First-principles data

bare Cu(100), surface Cu atom (bonded to 8 Cu, and to Zr of the adsorbate; 0.3 Å below the adsorbate-free surface's top heavy atom) beside intact adsorbed ZrCl4, coverage 0.99 per nm² by RPBE ΔSCF on r2SCAN+rVV10 geometries (remark: its lab check passed, but had no case like this) => Cu 2p3/2 core-level binding energy (CLBE, Fermi-level reference, aligned to one measured peak) 933.25 eV, Cu 2p3/2 core-level shift with respect to the substrate line 0.44 eV